He_{i} migration in 4H-silicon carbide (P63mc) (path: the lowest for long-range travel within one plane, charge 0) was studied in r²SCAN (remark: a rival form or path lies close; not checked against measurements), where its migration barrier at a hydrostatic volumetric strain of -1.5% equals 2.205 eV, its migration barrier at a hydrostatic volumetric strain of +1.5% equals 2.111 eV, its migration energy at -2% biaxial strain in the (001) plane equals 2.169 eV, its migration energy at +2% biaxial strain in the (001) plane equals 2.138 eV, its diffusion barrier for the most favourable orientation under uniaxial [100] loading, strain -1% equals 2.132 eV and its diffusion barrier for the most favourable orientation under uniaxial [100] loading, strain +1% equals 2.099 eV. Within r²SCAN, Cl_{i} migration in wurtzite beryllia (path: the lowest for long-range travel, charge -1) (remark: a rival form or path lies close; not checked against measurements) is found to have a migration barrier at a hydrostatic volumetric strain of -1.5% of 2.086 eV, a migration barrier at a hydrostatic volumetric strain of +1.5% of 2.044 eV, a migration energy at -2% biaxial strain in the (001) plane of 2.266 eV, a diffusion barrier for the most favourable orientation under uniaxial [100] loading, strain -1% of 2.014 eV and a diffusion barrier for the most favourable orientation under uniaxial [100] loading, strain +1% of 1.926 eV. C migration by the interstitial mechanism in zinc-blende SiGe (F-43m) (an ordered alloy, path: the lowest for long-range travel, charge 0) was studied in r²SCAN (remark: not checked against measurements), where its migration barrier at a hydrostatic volumetric strain of -1.5% equals 0.871 eV, its migration barrier at a hydrostatic volumetric strain of +1.5% equals 0.918 eV, its migration energy at -2% biaxial strain in the (001) plane for the most favorable orientation equals 1.005 eV, its migration energy at +2% biaxial strain in the (001) plane for the most favorable orientation equals 0.931 eV, its diffusion barrier for the most favourable orientation under uniaxial [110] loading, strain -1% equals 0.930 eV and its diffusion barrier for the most favourable orientation under uniaxial [110] loading, strain +1% equals 0.878 eV. Co_{i} migration in HfZrO4 (HZO) (Pc) (an ordered alloy, path: the lowest for long-range travel along one line, charge 0) was studied in r²SCAN (remark: a rival form or path lies close; the supercell may bias an open shell's anisotropy; a doubtful electronic state; not checked against measurements), where its migration barrier at a hydrostatic volumetric strain of -1.5% equals 1.784 eV, its migration barrier at a hydrostatic volumetric strain of +1.5% equals 1.563 eV, its migration energy at -2% biaxial strain in the (001) plane equals 1.877 eV, its migration energy at +2% biaxial strain in the (001) plane equals 1.441 eV, its E_m under [100] uniaxial stress at -1% strain equals 1.718 eV and its E_m under [100] uniaxial stress at +1% strain equals 1.628 eV. Within PBEsol, Sn migration by the vacancy mechanism in rock-salt TiN (Fm-3m) (path: the lowest for long-range travel, on Ti's site, paired with a vacancy of Ti) (remark: a rival form or path lies close; not checked against measurements) is found to have a migration barrier at a hydrostatic volumetric strain of -1.5% of 4.165 eV, a migration barrier at a hydrostatic volumetric strain of +1.5% of 3.796 eV, a migration energy at -2% biaxial strain in the (001) plane for the most favorable orientation of 4.158 eV, a migration energy at +2% biaxial strain in the (001) plane for the most favorable orientation of 3.392 eV, a diffusion barrier for the most favourable orientation under uniaxial [100] loading, strain -1% of 3.957 eV and a diffusion barrier for the most favourable orientation under uniaxial [100] loading, strain +1% of 3.849 eV. Cu migration by the interstitial mechanism in monoclinic ZrO2 (P21/c) (path: the lowest for long-range travel, charge +2) was studied in r²SCAN (remark: a rival form or path lies close; the supercell may bias an open shell's anisotropy; not checked against measurements), where its migration barrier at a hydrostatic volumetric strain of -1.5% equals 3.033 eV, its migration barrier at a hydrostatic volumetric strain of +1.5% equals 2.861 eV, its migration energy at -2% biaxial strain in the (001) plane equals 3.099 eV, its migration energy at +2% biaxial strain in the (001) plane equals 2.744 eV, its E_m under [100] uniaxial stress at -1% strain equals 2.917 eV and its E_m under [100] uniaxial stress at +1% strain equals 3.004 eV. O migration by the interstitial mechanism in β-Si3N4 (P63/m) (path: the lowest for long-range travel along one line, charge 0) was studied in r²SCAN (remark: not checked against measurements), where its migration barrier at a hydrostatic volumetric strain of -1.5% equals 1.155 eV, its migration barrier at a hydrostatic volumetric strain of +1.5% equals 1.062 eV, its migration energy at -2% biaxial strain in the (001) plane equals 1.176 eV, its migration energy at +2% biaxial strain in the (001) plane equals 1.065 eV, its diffusion barrier for the most favourable orientation under uniaxial [100] loading, strain -1% equals 1.113 eV and its diffusion barrier for the most favourable orientation under uniaxial [100] loading, strain +1% equals 1.137 eV. B migration by the interstitial mechanism in rutile GeO2 (P42/mnm) (path: the lowest for long-range travel along one line, charge +3) was studied in r²SCAN (remark: not checked against measurements), where its migration barrier at a hydrostatic volumetric strain of -1.5% equals 1.088 eV, its migration barrier at a hydrostatic volumetric strain of +1.5% equals 1.005 eV, its migration energy at -2% biaxial strain in the (001) plane equals 1.220 eV, its migration energy at +2% biaxial strain in the (001) plane equals 0.838 eV, its diffusion barrier for the most favourable orientation under uniaxial [100] loading, strain -1% equals 1.028 eV and its diffusion barrier for the most favourable orientation under uniaxial [100] loading, strain +1% equals 0.975 eV. H migration by the interstitial mechanism in zinc-blende GaAs (F-43m) (path: the lowest for long-range travel, charge +1) was studied in r²SCAN (remark: this method missed its lab check), where its migration barrier at a hydrostatic volumetric strain of -1.5% equals 0.625 eV, its migration barrier at a hydrostatic volumetric strain of +1.5% equals 0.710 eV, its migration energy at -2% biaxial strain in the (001) plane for the most favorable orientation equals 0.562 eV, its migration energy at +2% biaxial strain in the (001) plane for the most favorable orientation equals 0.712 eV, its diffusion barrier for the most favourable orientation under uniaxial [110] loading, strain -1% equals 0.631 eV and its diffusion barrier for the most favourable orientation under uniaxial [110] loading, strain +1% equals 0.690 eV. Within PBEsol, Ni-vacancy-assisted migration of Ni-site Ru in MnP-type nickel monosilicide (Pnma) (path: the lowest for long-range travel along one line) (remark: a rival form or path lies close; not checked against measurements) is found to have a migration barrier at a hydrostatic volumetric strain of -1.5% of 2.945 eV, a migration barrier at a hydrostatic volumetric strain of +1.5% of 2.863 eV, a migration energy at -2% biaxial strain in the (001) plane of 2.841 eV, an E_m under [100] uniaxial stress at -1% strain of 2.874 eV and an E_m under [100] uniaxial stress at +1% strain of 2.915 eV. Mo-vacancy-assisted migration of Mo-site Zn in Mo (molybdenum) (Im-3m) (path: the lowest for long-range travel) was studied in PBEsol (remark: this method missed its lab check), where its migration barrier at a hydrostatic volumetric strain of -1.5% equals 1.414 eV, its migration barrier at a hydrostatic volumetric strain of +1.5% equals 1.403 eV, its migration energy at -2% biaxial strain in the (110) plane for the most favorable orientation equals 1.315 eV, its migration energy at +2% biaxial strain in the (110) plane for the most favorable orientation equals 1.308 eV, its diffusion barrier for the most favourable orientation under uniaxial [100] loading, strain -1% equals 1.398 eV and its diffusion barrier for the most favourable orientation under uniaxial [100] loading, strain +1% equals 1.398 eV. Within r²SCAN, He_{i} migration in β-gallium(III) oxide (path: the lowest for long-range travel along one line, charge 0) (remark: not checked against measurements) is found to have a migration barrier at a hydrostatic volumetric strain of -1.5% of 0.648 eV, a migration barrier at a hydrostatic volumetric strain of +1.5% of 0.574 eV, a migration energy at -2% biaxial strain in the (001) plane of 0.698 eV, a migration energy at +2% biaxial strain in the (001) plane of 0.530 eV, an E_m under [100] uniaxial stress at -1% strain of 0.627 eV and an E_m under [100] uniaxial stress at +1% strain of 0.590 eV. Within r²SCAN, Mg-vacancy-assisted migration of Mg-site Ti in MgO (magnesia) (Fm-3m) (path: the lowest for long-range travel, charge 0) (remark: a rival form or path lies close; not checked against measurements) is found to have a migration barrier at a hydrostatic volumetric strain of -1.5% of 3.251 eV, a migration barrier at a hydrostatic volumetric strain of +1.5% of 2.995 eV, a migration energy at -2% biaxial strain in the (001) plane for the most favorable orientation of 3.302 eV, a migration energy at +2% biaxial strain in the (001) plane for the most favorable orientation of 2.808 eV, a diffusion barrier for the most favourable orientation under uniaxial [110] loading, strain -1% of 3.130 eV and a diffusion barrier for the most favourable orientation under uniaxial [110] loading, strain +1% of 2.965 eV. K_{i} migration in diamond cubic silicon (path: the lowest for long-range travel, charge +1) was studied in r²SCAN (remark: this method missed its lab check), where its migration barrier at a hydrostatic volumetric strain of -1.5% equals 1.472 eV, its migration barrier at a hydrostatic volumetric strain of +1.5% equals 1.440 eV, its migration energy at -2% biaxial strain in the (001) plane for the most favorable orientation equals 1.471 eV, its migration energy at +2% biaxial strain in the (001) plane for the most favorable orientation equals 1.419 eV, its diffusion barrier for the most favourable orientation under uniaxial [110] loading, strain -1% equals 1.388 eV and its diffusion barrier for the most favourable orientation under uniaxial [110] loading, strain +1% equals 1.376 eV. F_{i} migration in rutile stannic oxide (P42/mnm) (path: the lowest for long-range travel along one line, charge +1) was studied in r²SCAN (remark: a rival form or path lies close; not checked against measurements), where its migration barrier at a hydrostatic volumetric strain of -1.5% equals 1.596 eV, its migration barrier at a hydrostatic volumetric strain of +1.5% equals 1.570 eV, its migration energy at -2% biaxial strain in the (001) plane equals 1.652 eV, its migration energy at +2% biaxial strain in the (001) plane equals 1.525 eV, its diffusion barrier for the most favourable orientation under uniaxial [100] loading, strain -1% equals 1.576 eV and its diffusion barrier for the most favourable orientation under uniaxial [100] loading, strain +1% equals 1.564 eV. O-vacancy-assisted migration of O-site Cl in zircon (ZrSiO4) (path: the lowest for long-range travel, charge +3) was studied in r²SCAN (remark: not checked against measurements), where its migration barrier at a hydrostatic volumetric strain of -1.5% equals 3.418 eV, its migration barrier at a hydrostatic volumetric strain of +1.5% equals 3.277 eV, its migration energy at -2% biaxial strain in the (001) plane equals 3.343 eV, its migration energy at +2% biaxial strain in the (001) plane equals 3.285 eV, its diffusion barrier for the most favourable orientation under uniaxial [100] loading, strain -1% equals 3.243 eV and its diffusion barrier for the most favourable orientation under uniaxial [100] loading, strain +1% equals 3.230 eV.